Q: What does transition-state theory with Eckart tunneling on ωB97M-V//ωB97X-D3(BJ) give for the gas-phase ligand exchange Rh(acac)(cod) + SiH2I2 → Rh(cod)I + SiH2IOC(CH3)(CHC(CH3)(O)) (acac: acetylacetonate, cod: 1,5-cyclooctadiene) (remark: not checked against measurements)?
A: The base-10 logarithm of the high-pressure-limit probability of reaction per collision at 100 °C is -12.6, the base-10 logarithm of the high-pressure-limit probability of reaction per collision at 200 °C is -11.5, the base-10 logarithm of the high-pressure-limit probability of reaction per collision at 300 °C is -10.8 and the base-10 logarithm of the high-pressure-limit probability of reaction per collision at 400 °C is -10.3.

Task: estimate the transition-state theory with Eckart tunneling on ωB97M-V//ωB97X-D3(BJ) result for the gas-phase protolysis MoO2Br2 + CH3C(O)OH → MoO2(CH3C(O)O)Br + HBr (remark: this method missed its lab check on rates).
Answer: base-10 logarithm of the high-pressure-limit probability of reaction per collision at 100 °C -9.9, base-10 logarithm of the high-pressure-limit probability of reaction per collision at 200 °C -9.0, base-10 logarithm of the high-pressure-limit probability of reaction per collision at 300 °C -8.5 and base-10 logarithm of the high-pressure-limit probability of reaction per collision at 400 °C -8.0

Task: estimate the transition-state theory with Eckart tunneling on ωB97M-V//ωB97X-D3(BJ) result for the gas-phase reaction of Nb(N(CH₃)₂)5 with H₂O₂ to form Nb(N(CH₃)₂)4(OOH) and HN(CH₃)₂ (remark: this method missed its lab check on rates; part of the path wasn't followed, so the barrier may be higher; overstated, as the saddle lies below the reactants).
Answer: base-10 logarithm of the high-pressure-limit probability of reaction per collision at 100 °C -2.0, base-10 logarithm of the high-pressure-limit probability of reaction per collision at 200 °C -2.8, base-10 logarithm of the high-pressure-limit probability of reaction per collision at 300 °C -3.4 and base-10 logarithm of the high-pressure-limit probability of reaction per collision at 400 °C -3.7

Task: estimate the transition-state theory with Eckart tunneling on ωB97M-V//ωB97X-D3(BJ) result for the insertion reaction SiH(CH₃)₃ + SiF₂ → CH₃Si(CH₃)₂SiHF₂ in the gas phase (remark: this method missed its lab check on rates; may be far slower at low pressure).
Answer: base-10 logarithm of the high-pressure-limit probability of reaction per collision at 100 °C -19.3, base-10 logarithm of the high-pressure-limit probability of reaction per collision at 200 °C -16.2, base-10 logarithm of the high-pressure-limit probability of reaction per collision at 300 °C -14.3 and base-10 logarithm of the high-pressure-limit probability of reaction per collision at 400 °C -12.8

Q: What does transition-state theory with Eckart tunneling on ωB97M-V//ωB97X-D3(BJ) give for the gas-phase protonolysis of (MeCp)Rh(chd) by CH₃CH₂OH, giving Rh(CH₃CH₂O)(chd) and MeCpH (MeCpH: 1-methylcyclopentadiene, chd: 1,3-cyclohexadiene) (remark: this method missed its lab check on rates)?
A: The base-10 logarithm of the high-pressure-limit probability of reaction per collision at 100 °C is -24.5, the base-10 logarithm of the high-pressure-limit probability of reaction per collision at 200 °C is -20.6, the base-10 logarithm of the high-pressure-limit probability of reaction per collision at 300 °C is -18.0 and the base-10 logarithm of the high-pressure-limit probability of reaction per collision at 400 °C is -16.2.

Task: estimate the transition-state theory with Eckart tunneling on ωB97M-V//ωB97X-D3(BJ) result for the gas-phase protolysis GeCl4 + PH3 → GeCl3PH2 + HCl (remark: this method missed its lab check on rates).
Answer: base-10 logarithm of the high-pressure-limit probability of reaction per collision at 100 °C -25.0, base-10 logarithm of the high-pressure-limit probability of reaction per collision at 200 °C -20.5, base-10 logarithm of the high-pressure-limit probability of reaction per collision at 300 °C -17.5 and base-10 logarithm of the high-pressure-limit probability of reaction per collision at 400 °C -15.4

Q: What does transition-state theory with Eckart tunneling on ωB97M-V//ωB97X-D3(BJ) give for Si(CH₃)₄ + CH₃ → Si(CH₂)(CH₃)₃ + CH₄ (abstraction, gas phase)?
A: The base-10 logarithm of the high-pressure-limit probability of reaction per collision at 100 °C is -9.0, the base-10 logarithm of the high-pressure-limit probability of reaction per collision at 200 °C is -7.9, the base-10 logarithm of the high-pressure-limit probability of reaction per collision at 300 °C is -7.1 and the base-10 logarithm of the high-pressure-limit probability of reaction per collision at 400 °C is -6.5.

Q: What does transition-state theory with Eckart tunneling on ωB97M-V//ωB97X-D3(BJ) give for the gas-phase ligand-exchange reaction Ta(CH₃)₃Cl₂ + GeH₄ → TaH(CH₃)₃Cl + GeH₃Cl (remark: not checked against measurements)?
A: The base-10 logarithm of the high-pressure-limit probability of reaction per collision at 100 °C is -22.9, the base-10 logarithm of the high-pressure-limit probability of reaction per collision at 200 °C is -18.9, the base-10 logarithm of the high-pressure-limit probability of reaction per collision at 300 °C is -16.3 and the base-10 logarithm of the high-pressure-limit probability of reaction per collision at 400 °C is -14.4.

Task: estimate the transition-state theory with Eckart tunneling on ωB97M-V//ωB97X-D3(BJ) result for the gas-phase protolysis Nb((CH3)3CN)(N(CH3)2)3 + (CH3)2NNH2 → Nb(CH3N(CH3)NH)((CH3)3CN)(N(CH3)2)2 + HN(CH3)2 (remark: this method missed its lab check on rates).
Answer: base-10 logarithm of the high-pressure-limit probability of reaction per collision at 100 °C -9.7, base-10 logarithm of the high-pressure-limit probability of reaction per collision at 200 °C -9.3, base-10 logarithm of the high-pressure-limit probability of reaction per collision at 300 °C -8.9 and base-10 logarithm of the high-pressure-limit probability of reaction per collision at 400 °C -8.6

Q: What does transition-state theory with Eckart tunneling on ωB97M-V//ωB97X-D3(BJ) give for the gas-phase abstraction reaction of Br atoms with RhH(CO)₄ to give Rh(CO)₄ and HBr (remark: not checked against measurements; in ωB97M-V at 300 °C it's limited by collisions, so only an upper bound; overstated, as the saddle lies below the reactants)?
A: The base-10 logarithm of the high-pressure-limit probability of reaction per collision at 100 °C is 0.0, the base-10 logarithm of the high-pressure-limit probability of reaction per collision at 200 °C is -0.1, the base-10 logarithm of the high-pressure-limit probability of reaction per collision at 300 °C is -0.2 and the base-10 logarithm of the high-pressure-limit probability of reaction per collision at 400 °C is -0.3.

Task: estimate the transition-state theory with Eckart tunneling on ωB97M-V//ωB97X-D3(BJ) result for the gas-phase protolysis Mo(N(CH3)2)4 + CH3CH(CH3)OH → Mo(CH3CH(CH3)O)(N(CH3)2)3 + HN(CH3)2 (remark: this method missed its lab check on rates).
Answer: base-10 logarithm of the high-pressure-limit probability of reaction per collision at 100 °C -8.0, base-10 logarithm of the high-pressure-limit probability of reaction per collision at 200 °C -7.7, base-10 logarithm of the high-pressure-limit probability of reaction per collision at 300 °C -7.5 and base-10 logarithm of the high-pressure-limit probability of reaction per collision at 400 °C -7.3

Q: What does transition-state theory with Eckart tunneling on ωB97M-V//ωB97X-D3(BJ) give for the gas-phase protolysis Hf(N(CH3)2)3Cp + HCOOH → Hf(N(CH3)2)3(HCOO) + CpH (remark: this method missed its lab check on rates; part of the path wasn't followed, so the barrier may be higher)?
A: The base-10 logarithm of the high-pressure-limit probability of reaction per collision at 100 °C is -13.2, the base-10 logarithm of the high-pressure-limit probability of reaction per collision at 200 °C is -11.8, the base-10 logarithm of the high-pressure-limit probability of reaction per collision at 300 °C is -10.8 and the base-10 logarithm of the high-pressure-limit probability of reaction per collision at 400 °C is -10.1.

Q: What does transition-state theory with Eckart tunneling on ωB97M-V//ωB97X-D3(BJ) give for the gas-phase reaction Hf(CH3)2Cp2 + SiCl(OSiH3)3 → Hf(CH3)Cp2Cl + Si(CH3)(OSiH3)3 (second reactant: a molecular model of a chloride; surface modeled: silica) (remark: not checked against measurements; part of the path wasn't followed, so the barrier may be higher)?
A: The base-10 logarithm of the high-pressure-limit probability of reaction per collision at 100 °C is -24.2, the base-10 logarithm of the high-pressure-limit probability of reaction per collision at 200 °C is -20.9, the base-10 logarithm of the high-pressure-limit probability of reaction per collision at 300 °C is -18.7 and the base-10 logarithm of the high-pressure-limit probability of reaction per collision at 400 °C is -17.1.

Task: estimate the transition-state theory with Eckart tunneling on ωB97M-V//ωB97X-D3(BJ) result for the gas-phase abstraction reaction of O atoms with B(CH₃)₃ to give B(CH₂)(CH₃)₂ and OH.
Answer: base-10 logarithm of the high-pressure-limit probability of reaction per collision at 100 °C -4.2, base-10 logarithm of the high-pressure-limit probability of reaction per collision at 200 °C -3.9, base-10 logarithm of the high-pressure-limit probability of reaction per collision at 300 °C -3.6 and base-10 logarithm of the high-pressure-limit probability of reaction per collision at 400 °C -3.4

Task: estimate the transition-state theory with Eckart tunneling on ωB97M-V//ωB97X-D3(BJ) (ωB97X-V for some structures) result for the gas-phase reaction MoO2Br2 + Si(OH)3(Si(OH)3) → MoO2(Si(OH)3)Br + SiBr(OH)3 (second reactant: a molecular model of an oxygen vacancy, which is an Si-Si bond; surface modeled: silica) (remark: not checked against measurements; another of the model's groups binds in the highest saddle, which may lie too low; a far lower saddle may exist; another path may be far faster).
Answer: base-10 logarithm of the high-pressure-limit probability of reaction per collision at 100 °C -19.5, base-10 logarithm of the high-pressure-limit probability of reaction per collision at 200 °C -17.0, base-10 logarithm of the high-pressure-limit probability of reaction per collision at 300 °C -15.4 and base-10 logarithm of the high-pressure-limit probability of reaction per collision at 400 °C -14.3

Q: What does transition-state theory with Eckart tunneling on ωB97M-V//ωB97X-D3(BJ) give for the vapor-phase conversion of PtCl₂(CO)₂ into PtH(GeH₃)Cl₂(CO)₂ via GeH₄ oxidative addition (remark: this method missed its lab check on rates; may be far slower at low pressure)?
A: The base-10 logarithm of the high-pressure-limit probability of reaction per collision at 100 °C is -14.0, the base-10 logarithm of the high-pressure-limit probability of reaction per collision at 200 °C is -11.8, the base-10 logarithm of the high-pressure-limit probability of reaction per collision at 300 °C is -10.3 and the base-10 logarithm of the high-pressure-limit probability of reaction per collision at 400 °C is -9.3.